With DFT-LDA, we obtain for CoCu (11-20) (P-6m2) (4.9 Å film) a surface energy of 2.93 J/m².
Calculations on a neutral Ni-on-Pt antisite defect (NiPt) in PtNiSi2 (P4mm) (32-atom cell) with DFT-LDA yield a mean outward shift of the defect site's first shell of neighbours of -0.070 Å and a largest shift of a host atom of 0.074 Å.
Calculations on β-Li3Sb (110) (6.9 Å film) with DFT (PBEsol) yield an electron affinity of 3.52 eV. In experiments on Li3Sb (hexagonal, P63/mmc), the electron affinity is 2.9 eV (n-type).
With DFT (PBE), we obtain for B19 WIr (001) (19.4 Å film) a density of states within about 0.2 eV of the Fermi level of 0.763 states/eV per atom.
Calculations on the (11-20) surface of Hg2Zn3S5 (R3m) (5.9 Å film) with DFT (PBEsol) yield a mean distance to the nearest neighbour of 2.328 Å, a distance between the film's outermost nuclei of 4.577 Å and a shortest distance between two atoms of 2.237 Å.
Calculations on Ga2NP (R3m) with DFT (PBEsol) yield a volume of 15.5 Å³ per atom.
With r2SCAN meta-GGA, we obtain for a neutral missing S atom (VS) (site 1 of 3) in ordered PbSn2S1.5Se1.5 (Pm) (24-atom cell) a mean outward shift of the defect site's first shell of neighbours of -0.156 Å and a largest shift of a host atom of 0.294 Å.
With DFT-LDA, we obtain for Ga substituting for Al (next to 1 As and 3 P) in Al3P2As (Imm2) (1 in 15) a substitution energy of 0.39 eV.